Computed values

At the r2SCAN level, monoclinic Gd<sub>3</sub>AsS<sub>5</sub>Cl<sub>2</sub> (#9) shows a minimum As–S interatomic distance of 2.26 Å, a minimum Gd–S interatomic distance of 2.74 Å and a minimum Gd–Cl interatomic distance of 2.78 Å.

At the r2SCAN level, DyPdAs (Pnma) shows an absorptive part of the interband relative permittivity at 0.5 eV of 7.5, an absorptive part of the interband relative permittivity at 0.75 eV of 7.0, an absorptive part of the interband relative permittivity at 1 eV of 13, an absorptive part of the interband relative permittivity at 1.25 eV of 12, an absorptive part of the interband relative permittivity at 1.5 eV of 13 and an absorptive part of the interband relative permittivity at 2 eV of 18.